With rev-vdW-DF2, we obtain for the BHBr₂/Mo(321) adsorption system (remark: this method missed its lab check) an E_ads (negative if bound) of -2.86 eV and a formation energy relative to HBr(g), BH₃(g) and H₂(g) of -4.42 eV.

With HSE06 on r2SCAN geometries, we obtain for an O atom (bonded to 2 Ga and 1 Zn; 3.38 Å from the defect) at interstitial H (charge -1; as H on metal; nearest metals Zn at 1.7 Å, Zn at 1.9 Å, Ga at 2.4 Å, Ga at 3.2 Å and Zn at 3.3 Å) in non-crystalline Ga-Zn oxide of metal composition Ga:Zn = 1:1 (remark: such values missed their lab check; a learned potential made the glass; usually not the lowest form at this charge) a C_Q (e²qQ/h) of ¹⁷O of 5.00 MHz.

Calculations on Rh6Sn4B (P63/mmc) (r2SCAN structure) with r²SCAN yield a ρ₀λ product along a (constant mean free path approximation) of 49.0 ×10⁻¹⁶ Ω m², a product of bulk resistivity and electron mean free path for current along c, with constant mean free path of 22.3 ×10⁻¹⁶ Ω m² and a ρ·λ (constant-MFP model, with ρ taken as 3/Tr σ) of 35.0 ×10⁻¹⁶ Ω m².

Calculations on the gas-phase reaction SiClI₃⁻ → SiClI₂⁻ + I with ωB97M-V//ωB97X-D3(BJ) (remark: not checked against measurements) yield a ΔE_diss(0 K) of 1.27 eV.

Calculations on gaseous TiCl(OEt)⁻ (doublet, anion of: chloro(ethoxo)titanium) with ωB97X-D3(BJ) yield a ZPE correction of 1.923 eV.

With PW6B95-D3(BJ)//ωB97X-D3(BJ), we obtain for the pre-reactive complex in the gas-phase reaction of MoO₂Br₂ with Si(OH)(NH₂)₃ to give MoO(OSi(NH₂)₃)(OH)Br₂ (singlet; second reactant: a molecular model of a silanol on nitride; surface modeled: silicon nitride) (remark: not checked against measurements) a H − H(separated reactants) at 298 K of -77.0 kJ/mol.

With PBEsol + transition-state theory with r2SCAN vibrations, we obtain for tetragonal zirconium trialuminide (Al₃Zr) (I4/mmm, No. 139) (D0_23-ordered, no deviation from stoichiometry) (remark: the same calculation in r2SCAN missed its lab check on diffusion in compounds; a lower path may exist) an Ea(Df.u., ⊥ c, 300 °C) for net transport of whole formula units, non-tracer of 4.31 eV, a base-10 logarithm of the in-plane (basal) formula-unit diffusion coefficient for net, non-tracer transport, in cm²/s, at 100 °C of -58.6, a base-10 logarithm of the in-plane (basal) formula-unit diffusion coefficient for net, non-tracer transport, in cm²/s, at 300 °C of -38.3 and a base-10 logarithm of the in-plane (basal) formula-unit diffusion coefficient for net, non-tracer transport, in cm²/s, at 400 °C of -32.7.

With HSE, we obtain for a native C interstitial in 4H-silicon carbide (4H polytype, charge +1, spin 1/2, about C1 symmetry, nucleus: C with 1 C at 1.31 Å and 2 Si at 1.82 to 1.83 Å, part of the defect and with the most spin) an isotropic HFCC for ¹³C of 30.9 MHz, an anisotropic ¹³C HFC A_aniso (A∥ = A_iso + 2A_aniso) of 46.1 MHz, a spin density integrated over the atom's Voronoi cell of 0.433 electrons, a PAW-sphere s spin population of the atom of 0.012 electrons and an integrated p spin density inside the atomic PAW sphere of 0.233 electrons.

With r2SCAN+rVV10 on r2SCAN geometries, we obtain for interstitial Cu in amorphous SiOCN containing 11% H (charge state 0, averaged over the lowest-energy site in each cell) (remark: not checked against measurements; the glass is a bond-switching model) a solution energy referenced to bulk Cu of 2.00 eV and a solution energy referenced to the isolated Cu atom of -2.13 eV.

Calculations on the reaction O-H* + Hf(NEt2)4 → O-Hf(NEt2)3* + HNEt2 (first ligand exchange) on hydroxylated monoclinic HfO₂(-111) with 2.3 terminal and 2.3 bridging OH/nm² (A = 1.31 nm² per surface cell) with ωB97M-V//r2SCAN+rVV10 (remark: r2SCAN+rVV10 missed its lab check on barriers; crowded by its periodic images) yield a surface reaction barrier from the adsorbed reactant, E_act of 0.06 eV, an apparent barrier referenced to separated reactants of -2.09 eV and a reverse barrier from the adsorbed products of 0.29 eV.

With RPBE//rev-vdW-DF2, we obtain for CH₃NC(CH₃)N adsorbed on the (010) surface of ScSi with mixed Sc/Si termination (lattice parameters c < a < b) (remark: the same calculation in rev-vdW-DF2 missed its lab check; the program warned about an electronic state) a formation energy relative to CH₄(g), NH₃(g) and H₂(g) of 2.93 eV.

Calculations on Sc substituting for Al at the Σ5 (210)[001] symmetric tilt grain boundary in L12 Al3Sc (0.89 solute atoms per nm²) with RPBE (remark: not checked against measurements) yield a segregation energy relative to the equivalent site in bulk Al₃Sc (negative if bound), most stable site of -0.52 eV.

Calculations on the aqueous cleavage of the Si-O bond of SiF3-OGe(OH)3 (a cluster model of SiGe's oxide) by H3PO4 (3 further explicit waters, etchant at 1 mol/L, associative path) with PBE0-D3(BJ)/SMD//B3LYP-D4 (remark: this method missed its lab check) yield a Gibbs energy of activation at 25 °C taken as the largest increase from the reactants or any preceding minimum of 35.6 kJ/mol and a per-bond log10 TST rate (rate in s⁻¹) for 1 M etchant at T = 25 °C of 6.6.

Calculations on Y/Mo co-substituted anatase TiO₂ with 2 Y and 1 Mo on the Ti sublattice per 8 f.u. (lowest-energy configuration found, zero stress, space group P1) with HSE06 on r2SCAN+rVV10 geometries (remark: not checked against measurements; the anatase cell is partly reconstructed) yield a calculated electronic band gap of 3.57 eV.

Calculations on the band of the Mo-O stretch of O bonded to Mo and Si (mixed with the skeletal bend at Si bonded to O and three Si; one mode per cell) at the reacting site after the step MoO2Cl2 → MoO2Cl* + Cl* on clean Si(100)-p(2×2) with buckled dimers (in-plane cell area of 1.2 nm²) with GGA-PBEsol (remark: the product may have lower forms) yield a ⟨d⟩ of the stretching bonds of 1.903 Å.

Calculations on a C atom (bonded to 2 H, C and In, and to Zn of the surface) of intact adsorbed InEt3 on pristine surface of amorphous InGaZnO₄ (at a coverage of 0.86/nm²) with PBEsol ΔSCF on r2SCAN+rVV10 geometries (remark: not checked against measurements; one small patch, and a learned potential made the glass; at best metastable, as a reacted form is lower) yield a core-level C 1s binding-energy shift (relative to C bonded to 2 H, C and In in gaseous InEt3) of 0.28 eV.

With rev-vdW-DF2, we obtain for pseudomorphic Pb on W(100) (remark: the same calculation in r2SCAN+rVV10 missed its lab check on wetting) a formation energy per atom of monolayer 1 relative to the unstrained bulk metal (negative = wetting) of -1.24 eV, an energy change per atom on transferring metal from its unstrained bulk to monolayer 2 of 0.11 eV and a change in surface energy on adding the first monolayer, relative to the bulk metal of -1.98 J/m².

Calculations on a Ga atom (with a share of the trapped electrons; neighbours O at 1.96, 1.98, 2.01 and 2.16 Å; nearest metal Ga at 2.49 Å; 2.76 Å from the defect) at interstitial H (charge -1; as a hydroxyl; nearest metals Ga at 2.6 Å, Ga at 2.6 Å, Ga at 2.8 Å, Ga at 2.8 Å and Ga at 2.9 Å) in amorphous Ga₂O₃ with r²SCAN (remark: not checked against measurements; a learned potential made the glass; metals trap two of the electrons, and in HSE06 such forms are almost never as stable as charge +1; without the cell's charged background, about 0.2 eV higher per unit of positive charge; with the core hole its sign may differ) yield a Ga 1s binding energy shift in the initial-state approximation, relative to the Ga mean in the pristine film of 0.05 eV and a ΔEB(Ga 1s, initial state) with respect to the same site in the defect-free cell of -0.22 eV.

Calculations on an ordered monolayer of the carboxylic acid C9H18O2 (R-COOH → RCOO* + ½ H2, R = octyl) on unmodified silver (111) (grafting density 5.56 molecules/nm², 2 per simulation cell) with rev-vdW-DF2 (remark: this kind of calculation missed its lab check; such tilts were far too large) yield a tail tilt ⟨θ⟩ from the surface normal of 25.5 degrees.

Calculations on the gas-phase dissociation Al(OMe)3 → Al(OMe)2 + OCH3 with PBE0-D3(BJ)//ωB97X-D3(BJ) (remark: not checked against measurements) yield a 0 K bond dissociation energy of 4.59 eV.

With PBEsol ΔSCF on r2SCAN geometries, we obtain for a defect pair of a vacant Si site and a S substitutional on O in low quartz (silica) (charge 0, atom: O with 2 Si at 1.63 to 1.78 Å, 1.7 Å from the defect) (remark: such values missed their lab check) an EB(O 1s) − EB(O 1s, perfect crystal) of -1.25 eV.

With RPBE, we obtain for an individual F atom on the (0001) surface of Ti (remark: not checked against measurements) an adsorption energy relative to the free atom (negative = bound) of -6.134 eV.

Calculations on a Ti substitutional on Al in aluminum nitride (AlN) (charge state 0, 1 unpaired electron, isotropic average) with r2SCAN + T-matrix and Boltzmann transport (remark: this method missed its lab check; leaves out scattering by the defect's spin or reorientation) yield a κph (T = 300 K, n_def = 1 × 10¹⁷ cm⁻³) of 344 W/(m·K), a 300 K lattice thermal conductivity at a defect density of 1E18 cm-3 of 335 W/(m·K), a 300 K lattice thermal conductivity at a defect density of 1E19 cm-3 of 286 W/(m·K), a lattice thermal conductivity κL (300 K, 1e20 defects/cm³) of 164 W/(m·K) and a κ_lat(300 K) at a defect concentration of 1×10²¹ cm⁻³ of 59.8 W/(m·K).

With harmonic transition-state theory on r2SCAN+rVV10//rev-vdW-DF2, we obtain for the reaction Ru(CH2CHCHCH2)(PhEt)* → Ru(CH2CHCHCH)(PhEt)* + H* on Ru(10-11) (PhEt: ethylbenzene) (remark: the same calculation in rev-vdW-DF2 missed its lab check on barriers; the barrier may be far too high, as the path may not begin at the reactant's lowest pose) a log₁₀ of the forward rate constant kf (s⁻¹) at 200 °C of 5.4, a log₁₀ of the forward rate constant kf (s⁻¹) at 300 °C of 6.9, a log₁₀ of the forward rate constant kf (s⁻¹) at 400 °C of 8.0, a log10 of the reverse rate coefficient in s⁻¹ per surface site at 300 °C, for unit coverages of the reacting species of 5.1 and a log10 of the reaction probability per gas-surface collision at 300 °C of 0.0.